First-principles data

At the B2GP-PLYP-D3(BJ)//ωB97X-D3(BJ) level, gaseous (SiMe2OMe)2O (name: 1,3-dimethoxytetramethyldisiloxane) (remark: not checked against measurements; the ion is at best metastable) shows an adiabatic EA (anion relaxes to weakly associated fragments) of -0.34 eV and a VDE of the anionic complex of weakly interacting fragments of 4.26 eV.

At the r2SCAN-D4//ωB97X-D3(BJ) level, gaseous HfPh(OMe)3 (name: trimethoxo(phenyl)hafnium) (remark: not checked against measurements; the ion is at best metastable) shows an EA (adiabatic) of -0.28 eV and a negative-ion vertical detachment energy of 0.85 eV.